At the DD-r²SCANH level, Ca1 F6 Hg1 Tl2 (P1) shows a theoretical largest energy gap near the Fermi level of 6.106 eV and a theoretical occupied-unoccupied gap of 6.106 eV.

At the PBEsol level, In3Al3P5As (P1) shows a theoretical largest energy gap near the Fermi level of 1.444 eV and a theoretical occupied-unoccupied gap of 1.444 eV.

At the DD-r²SCANH+SOC level, the neutral V(O) defect (site 4 of 4) in Nb1 O4 Ta1 (I4₁) (24-atom host supercell) shows a theoretical largest energy gap near the Fermi level of 0.695 eV and a theoretical occupied-unoccupied gap of 0.695 eV.

According to r²SCAN+rVV10, the neutral V(La) defect in Fe1 La2 O6 Sc1 (P1̄) (30-atom host supercell) (remark: not the ground state) has a theoretical largest energy gap near the Fermi level of 0.380 eV and a theoretical occupied-unoccupied gap of 0.359 eV.

According to HSE06, the Li(Zn) defect (site 3 of 3) in Mg1 S3 Te1 Zn3 (Pm) (4.17% Li-doped) has a theoretical largest energy gap near the Fermi level of 1.963 eV and a theoretical occupied-unoccupied gap of 0.000 eV.

According to HSE06, the neutral V(Si) defect (site 2 of 2) in Ge1 N4 Si2 (P2₁/m) (28-atom host supercell) has a theoretical largest energy gap near the Fermi level of 2.759 eV, a theoretical occupied-unoccupied gap of 0.000 eV, a total magnetic moment per cell of 4 μB and a largest local magnetic moment (spin contribution) of 0.677 μB.

At the HSE06 level, Ba3 O9 Sc2 W1 (P3̄m1) shows a theoretical largest energy gap near the Fermi level of 3.867 eV and a theoretical occupied-unoccupied gap of 3.867 eV.

According to rVV10, the neutral Seᵢ defect in Hf3 S9 Se1 Zr2 (P3m1) (45-atom host supercell) has a theoretical largest energy gap near the Fermi level of 0.285 eV and a theoretical occupied-unoccupied gap of 0.285 eV.

At the CAM-B3LYP level, S substituting for O (site 3 of 3) in SrTeO3 (P21/c) (1 in 24) shows a theoretical largest energy gap near the Fermi level of 7.705 eV and a theoretical occupied-unoccupied gap of 7.705 eV.

At the CAM-B3LYP level, vanadium replacing strontium in strontium tungstate (SrWO₄) (C2/c) (substituted fraction x = 1/4) (remark: doubtful) shows a theoretical largest energy gap near the Fermi level of 6.351 eV.

According to HSE06, the Cl(O) defect (site 1 of 4) in Co1 O7 P2 (C2) (substituted fraction x = 1/21) (remark: doubtful) has a theoretical largest energy gap near the Fermi level of 1.206 eV.

According to HSE06, S6 Se1 Sn4 Te1 (Cm) has a theoretical largest energy gap near the Fermi level of 0.992 eV and a theoretical occupied-unoccupied gap of 0.992 eV.